Simulation summary

r2SCAN meta-GGA gives Ti8CoGa2 [Immm] a field gradient Vzz (Co) of 7.19 ×10²¹ V/m², a field gradient's asymmetry (Co) of 0.35, a quadrupole coupling size (Co) of 73.1 MHz, a highest NQR line (Co) of 15.5 MHz, a field gradient Vzz (Ga) of -2.39 ×10²¹ V/m² and a field gradient's asymmetry (Ga) of 0.90.

r2SCAN meta-GGA predicts that Zr8Co3Zn [#21] has a field gradient Vzz (Zn) of 1.37 ×10²¹ V/m², a field gradient's asymmetry (Zn) of 0.73, a quadrupole coupling size (Zn) of 4.03 MHz and a highest NQR line (Zn) of 1.12 MHz.

r2SCAN+rVV10 gives K2ThBr4Cl2 [#12] a field gradient Vzz (K) of -1.11 ×10²¹ V/m², a field gradient's asymmetry (K) of 0.19, a quadrupole coupling size (K) of 1.62 MHz, a highest NQR line (K) of 0.814 MHz, a field gradient Vzz (Th) of -13.0 ×10²¹ V/m² and a field gradient's asymmetry (Th) of 0.59.

r2SCAN meta-GGA predicts that Ti2Pd4Pt [#12] has a field gradient Vzz (Ti) of 1.16 ×10²¹ V/m², a field gradient's asymmetry (Ti) of 0.13, a quadrupole coupling size (Ti) of 6.94 MHz and a highest NQR line (Ti) of 1.48 MHz.